DFT results

AlInCuLiTe4 (I-4), +1% uniaxial strain along [110]
functional: PBEsol
lowest zone-centre optic mode frequency (negative when imaginary): 47.50 1/cm

AgPbBr2Cl (Pm)
functional: PBEsol
unit-cell parameter a: 5.920 Å
b lattice parameter: 4.349 Å
length of lattice vector c: 7.192 Å
volumetric mass density: 4.908 g/cc
average distance from each atom to its closest neighbor: 2.673 Å
average nearest-neighbor distance for bromine atoms: 2.634 Å

GaInAsSb (P4mm)
functional: optPBE-vdW
atomic volume: 27.5 A^3/atom

CaPt3B2 (P6/mmm)
functional: PBEsol
bulk modulus B0: 209 GPa

Mo6NbTa (P4/mmm), +2% biaxial strain in the (100) plane
functional: HSE06
atomic volume: 16.2 A^3/atom

3R-TaSe2 (R3m), +4.5% shear strain between [1-100] and [11-20]
functional: LDA
density of states within about 0.2 eV of the Fermi energy: 0.802 states/eV per atom
Fermi-surface average of vF: 2.668 10⁵ m/s

GaAg3 (P-6m2)
functional: PBEsol
density of states within about 0.2 eV of the Fermi energy: 0.243 states/eV per atom
Fermi-surface average of vF: 10.41 10⁵ m/s
polycrystalline shear modulus in the Voigt-Reuss-Hill approximation: 33.55 GPa
Hill Young's modulus EH: 91.31 GPa
elastic constant C11: 148.9 GPa
elastic constant C12: 90.23 GPa

SnSi3 (P-3m1)
functional: r2SCAN
remark: without LO-TO splitting
highest Γ-point phonon frequency: 483 1/cm

Sn2Pb3CdS6 (Pm)
functional: BLYP
atomic volume: 28.7 A^3/atom

Ti3Sn (Cmcm)
functional: r²SCAN+SOC
calculated E_gap: 0.00 eV

Si2CGe (I-42d), -1.5% biaxial strain in the (001) plane
functional: r²SCAN0
calculated direct gap Eg,dir: 2.101 eV

Al4Ga3Sr2Si (P-4m2)
functional: PBEsol
remark: without LO-TO splitting
highest Γ-point phonon frequency: 336 1/cm

BAl4Sb5 (I-4)
functional: evGW0@r²SCAN
calculated direct gap Eg,dir: 2.127 eV

TlLaSe2 (P63/mmc)
functional: SCAN
formation energy: -1.61 eV/atom

YMg2Si2 (P4/mmm)
functional: HSEsol
bulk modulus B0: 77 GPa

Hf2SiGe (Pmn21)
functional: OFR2
density of states within about 0.4 eV of the Fermi energy: 0.261 states/eV per atom
formation energy referenced to the Pnma phases of HfSi and HfGe: 11.24 meV per atom

AlCuNi2 (I4/mmm), +0.5% biaxial strain in the (001) plane
functional: mBEEF
atomic volume: 11.2 A^3/atom

W4NbMo3 (Cm)
functional: HSE06
atomic volume: 15.9 A^3/atom

CsLiS (R-3m)
functional: PBEsol
remark: doubtful
direction-averaged hole mass mh (harmonic mean): 2.084 m_e

Pb2HgSn3S6 (P-31m)
functional: LDA
formation energy: -0.52 eV/atom

Al2Ca3Se6 (R3)
functional: TASK
electron effective mass m*: 0.50 m_e

lithium aluminum disulfide (LiAlS2) (P-3m1)
functional: PBEsol
total (electronic + ionic) dielectric constant: 14.2

AuPd3In2 (Amm2)
functional: LDA
density of states within about 0.2 eV of the Fermi energy: 0.317 states/eV per atom

Ga2CaSiPN3 (Cm)
functional: HSE06
calculated E_gap: 2.08 eV

Y2Si2Se7 (C2/m)
functional: r2SCAN
atomic volume: 28.4 A^3/atom

SrGaAs (P3m1)
functional: r2SCAN
direction-averaged hole mass mh (harmonic mean): 0.272 m_e

Sc2B2O4SeS (Cm), on the lattice of Y2B2O4SeS
functional: r²SCAN+D3(BJ)
mean clamped-ion dielectric constant: 4.361
orientationally averaged refractive index in the long-wavelength limit: 2.088

strontium metavanadate (SrV2O6) (C2/m)
functional: HSE06
lowest zone-centre optic mode frequency (negative when imaginary): 72.26 1/cm

LaK2RbBr6 (R3), +1% biaxial strain in the (0001) plane, other dimensions held
functional: HSE06
calculated direct gap Eg,dir: 5.742 eV

IrCsTe2 (P-3m1)
functional: r²SCAN+D3(BJ)-ATM
calculated direct gap Eg,dir: 1.426 eV

Pd2YAl (P4/mmm), on the lattice of MgYPd2
functional: r2SCAN
(ρλ)_ab: 10.43 10⁻¹⁶ Ω m²
(ρλ)_c: 10.18 10⁻¹⁶ Ω m²

ZrHf2S2Se4 (P3m1)
functional: rSCAN
direction-averaged hole mass mh (harmonic mean): 0.290 m_e